{"formula": "WMo2Cr", "sg": "P4mm", "xc": "r2SCAN", "plasma frequency [eV]": 6.03, "rms Fermi velocity [×10⁵ m/s]": 6.67, "resistivity times mean free path [×10⁻¹⁶ Ω m²]": 9.73, "lowest plasma frequency [eV]": 5.77, "highest plasma frequency [eV]": 6.15, "resistivity times mean free path along best axis [×10⁻¹⁶ Ω m²]": 9.48}
{"formula": "Li2CuNbS4", "sg": "Pmn21", "xc": "r2SCAN", "formation energy [eV/atom]": -1.10}
{"formula": "Ta2V4In3C3", "sg": "C2/c", "xc": "r2SCAN", "theoretical band gap [eV]": 0.00}
{"formula": "ordered LiZr0.5Ti0.5RhSn", "sg": "P-4m2", "xc": "r2SCAN shifted to the HSE06 gap", "refractive index at 589 nm (across c)": 6.76, "refractive index at 589 nm (along c)": 6.58}
{"formula": "Ca3PdCu8", "sg": "R3m", "xc": "r2SCAN", "width of hyperbolic range [eV]": 0.00, "mean interband ε2 from 800 to 2500 nm": 44}
{"formula": "Zr18Co5Sn4", "sg": "Pm", "xc": "r2SCAN", "electrons per atom (filled shells, Sn 5p)": 3.0, "band centre from the Fermi level (filled shells, Sn 5p) [eV]": -2.74}
{"formula": "SrHf4S8", "sg": "C2/m", "xc": "r2SCAN+rVV10", "width of hyperbolic range [eV]": 1.13, "mean interband ε2 from 800 to 2500 nm": 0.48}
{"formula": "Sr2Pt2Zn", "sg": "C2/c", "xc": "r2SCAN", "colour CIELAB (L*)": 74, "colour CIELAB (a*)": 0.00, "colour CIELAB (b*)": 5, "colour CIELAB (C*)": 5}
{"formula": "Ag5(AsO4)Se", "sg": "P4/nmm", "xc": "r2SCAN", "gap slope with pressure [meV/GPa]": -15.1, "theoretical gap slope with log volume [eV]": 0.97, "theoretical least direct gap slope with log volume [eV]": -0.08, "hydrostatic bulk modulus [GPa]": 64.3}
{"formula": "MgRh2Al2", "sg": "P4/mbm", "xc": "r2SCAN", "states at the Fermi level per eV per atom of its element (Rh 4d)": 0.31, "states at the Fermi level per eV per atom of its element (Al 3p)": 0.26}
{"formula": "LaVN2", "sg": "C2", "xc": "r2SCAN", "elastic constant (C11) [GPa]": 214, "elastic constant (C12) [GPa]": 95.2, "elastic constant (C13) [GPa]": 90.5, "elastic constant (C22) [GPa]": 192, "elastic constant (C23) [GPa]": 102, "elastic constant (C33) [GPa]": 246}
{"formula": "Cs3Y2ScS6", "sg": "C2/m", "xc": "r2SCAN+rVV10", "nearest neighbours (Sc–S) [Å]": 2.64, "nearest neighbours (Y–S) [Å]": 2.75, "nearest neighbours (Cs–S) [Å]": 3.42}
{"formula": "stannite Cu2CdSnS4", "sg": "I-42m", "xc": "r2SCAN", "electron density of states mass [m_e]": 0.087, "effective density of conduction states at 300 K [per cm³]": 6.4e+17, "distance to the next conduction band [eV]": 1.90, "hole mass [m_e]": 0.90, "hole density of states mass [m_e]": 1.7, "effective density of valence states at 300 K [per cm³]": 5.8e+19}
{"formula": "GaZr4S8", "sg": "F-43m", "xc": "r2SCAN", "field gradient Vzz (Ga) [×10²¹ V/m²]": 0.00, "field gradient Vzz (Zr) [×10²¹ V/m²]": 1.46, "field gradient's asymmetry (Zr)": 0.00, "quadrupole coupling size (Zr) [MHz]": 6.21, "highest NQR line (Zr) [MHz]": 1.86}
{"formula": "Pt6ZnGa", "sg": "P4/mmm", "xc": "r2SCAN", "reflectance (450 nm) [%]": 64, "reflectance (550 nm) [%]": 62, "reflectance (633 nm) [%]": 58, "reflectance (650 nm) [%]": 57}
{"formula": "Rb4Pa3USe8", "sg": "R-3m", "xc": "r2SCAN+rVV10", "states at the Fermi level [per eV per atom]": 0.35}
{"formula": "FrFe(CO3)2", "sg": "R-3", "xc": "r2SCAN+U", "sizes of spin moments (with spin-orbit coupling, Fe) [μB]": 4.05}
{"formula": "SrCrMnP2", "sg": "I-4m2", "xc": "r2SCAN", "states at the Fermi level [per eV per atom]": 0.24}
{"formula": "RaF2", "sg": "Fm-3m", "xc": "HSE06", "theoretical band gap [eV]": 7.90}
{"formula": "YbMgTl2", "sg": "Fm-3m", "xc": "r2SCAN", "interband ε2 (3 eV)": 13, "interband ε2 (5 eV)": 3.3}
{"formula": "Cs2Zn3SiP4", "sg": "C222", "xc": "r2SCAN shifted to the HSE06 gap", "refractive index at 589 nm (along a)": 3.10, "refractive index at 589 nm (along b)": 2.67, "refractive index at 589 nm (along c)": 3.09}
{"formula": "WPt6Cu5", "sg": "Cmmm", "xc": "r2SCAN", "volume [Å³/atom]": 13.8}
{"formula": "NiCuZn2", "sg": "Pmmn", "xc": "r2SCAN", "width of hyperbolic range [eV]": 0.00, "mean interband ε2 from 800 to 2500 nm": 20}
{"formula": "Y3Ir2Au", "sg": "P4/mmm", "xc": "r2SCAN", "density [g/cm³]": 11.2}